{"compound": "orthorhombic platinum lead selenide PtPbSe", "space_group": "Pca2_1", "system": "constrained to the PtSnSe lattice", "method": "PBEsol", "density of states within about 0.4 eV of the Fermi energy [states/eV per atom]": 0.174}
{"compound": "In4AlGaN4Sb2", "space_group": "P1", "method": "TASK", "density of states within about 0.4 eV of the Fermi energy [states/eV per atom]": 0.183}
{"compound": "tetragonal Ti-Nb-Ni-Ru compound Ti2Nb4NiRu5", "space_group": "I4/mmm", "method": "optB86b-vdW", "density of states within about 0.4 eV of the Fermi energy [states/eV per atom]": 0.867}
{"compound": "tetragonal tantalum palladium ruthenium silicide Ta2Pd3Ru3Si4", "space_group": "I4/mmm", "method": "PBEsol", "density of states within about 0.4 eV of the Fermi energy [states/eV per atom]": 0.646, "G_VRH [GPa]": 61.34, "E_VRH [GPa]": 169.3, "frequency of the highest optical mode at Γ in the computed cell [1/cm]": 336.6, "TaRu3Si2–TaPd3Si2 mixing energy (P4/mmm endmembers as reference) [meV atom⁻¹]": 42.19, "Poisson's ratio (Voigt–Reuss–Hill average)": 0.380}
{"compound": "CuAl4Si", "space_group": "I41/amd", "method": "BLYP", "density of states within about 0.4 eV of the Fermi energy [states/eV per atom]": 0.299}
{"compound": "Cd7Se4Te3", "space_group": "R3m", "method": "PBEsol", "density of states within about 0.4 eV of the Fermi energy [states/eV per atom]": 0.294}
{"compound": "monoclinic Cd3Ga3Bi3SeS2", "space_group": "Cm", "method": "LDA", "density of states within about 0.4 eV of the Fermi energy [states/eV per atom]": 0.051}
{"compound": "monoclinic zirconium molybdenum sulfide ZrMo2S8", "space_group": "C2/m", "method": "mTASK", "density of states within about 0.4 eV of the Fermi energy [states/eV per atom]": 0.097}
{"compound": "monoclinic Sr-Pt-Ga compound Sr2Pt2Ga", "space_group": "C2/m", "method": "PBEsol", "density of states within about 0.4 eV of the Fermi energy [states/eV per atom]": 0.462, "frequency of the highest optical mode at Γ in the computed cell [1/cm]": 209.2}
{"compound": "triclinic lead tungsten sulfide PbWS4", "space_group": "P1", "method": "BEEF-vdW", "density of states within about 0.4 eV of the Fermi energy [states/eV per atom]": 0.505}
{"compound": "orthorhombic barium gold silver arsenide Ba2AuAgAs2", "space_group": "Amm2", "method": "rMS-RPBEl", "density of states within about 0.4 eV of the Fermi energy [states/eV per atom]": 0.094}
{"compound": "Ta2NbAu", "space_group": "P4/mmm", "method": "LDA", "density of states within about 0.4 eV of the Fermi energy [states/eV per atom]": 0.873}
{"compound": "rhombohedral Y-Zr-Al compound YZr3Al8", "space_group": "R3m", "method": "PBEsol", "density of states within about 0.4 eV of the Fermi energy [states/eV per atom]": 0.408, "G_VRH [GPa]": 89.02, "E_VRH [GPa]": 210.2, "elastic constant C11 [GPa]": 227.6, "elastic constant C12 [GPa]": 50.21, "elastic constant C13 [GPa]": 53.64}
{"compound": "tetragonal Ta-Nb-Ni-Pd compound Ta4Nb4NiPd3", "space_group": "I4mm", "method": "optB88-vdW", "density of states within about 0.4 eV of the Fermi energy [states/eV per atom]": 0.789}
{"compound": "CsCl-type CoHf", "method": "LDA", "density of states within about 0.4 eV of the Fermi energy [states/eV per atom]": 1.084, "largest atomic spin magnetic moment [μ_B]": 0.000}
{"compound": "orthorhombic W3VSe4Te4", "space_group": "Pmm2", "method": "r2SCAN", "density of states within about 0.4 eV of the Fermi energy [states/eV per atom]": 0.268}
{"compound": "orthorhombic yttrium titanium boride YTiB4", "space_group": "Pmma", "system": "2/2 superlattice", "method": "HSEsol", "density of states within about 0.4 eV of the Fermi energy [states/eV per atom]": 0.194}
{"compound": "YAg3P", "space_group": "P4mm", "method": "r2SCAN+SOC", "density of states within about 0.4 eV of the Fermi energy [states/eV per atom]": 0.339}
{"compound": "orthorhombic strontium gold zinc silicide SrAuZnSi2", "space_group": "F222", "method": "HSE06", "density of states within about 0.4 eV of the Fermi energy [states/eV per atom]": 0.195}
{"compound": "TaNiGe", "space_group": "Pnma", "method": "vdW-DF-cx", "density of states within about 0.4 eV of the Fermi energy [states/eV per atom]": 0.556}
{"compound": "Ba3GaO5", "space_group": "I4/mcm", "method": "PBEsol", "density of states within about 0.4 eV of the Fermi energy [states/eV per atom]": 1.027, "G_VRH [GPa]": 33.37, "E_VRH [GPa]": 87.36, "elastic constant C11 [GPa]": 111.8, "elastic constant C12 [GPa]": 49.10, "elastic constant C13 [GPa]": 59.09}
{"compound": "orthorhombic Hf-Zr-Ga-Al compound Hf2ZrGa3Al6", "space_group": "Fmmm", "method": "LDA", "density of states within about 0.4 eV of the Fermi energy [states/eV per atom]": 0.318}
{"compound": "φ-AgIn2", "space_group": "I4/mcm", "method": "r2SCAN-L", "density of states within about 0.4 eV of the Fermi energy [states/eV per atom]": 0.412}
{"compound": "orthorhombic Mg-Hf-Ag compound MgHfAg4", "space_group": "Cmmm", "method": "PBEsol", "density of states within about 0.4 eV of the Fermi energy [states/eV per atom]": 0.375, "frequency of the highest optical mode at Γ in the computed cell [1/cm]": 239.8}